First-principles data

* HgIn$_{4}$P$_{4}$S (Cm): an independent-particle absorption spectrum (r2SCAN+rVV10, shifted to HSE06's gap) theoretical maximum solar cell efficiency for a film 30 nm thick 9.3 %, calculated blueshift of the optical absorption onset from the electronic band gap 0.06 eV, refractive-index anisotropy at 589 nm 0.168, real refractive index (589 nm) 3.33
* NiMnIn2O6 (P21/c): an independent-particle absorption spectrum (r2SCAN+rVV10, shifted to HSE06's gap) theoretical maximum solar cell efficiency for a film 30 nm thick 1.53 %, calculated blueshift of the optical absorption onset from the electronic band gap 0.12 eV, refractive-index anisotropy at 589 nm 0.045, real refractive index (589 nm) 2.54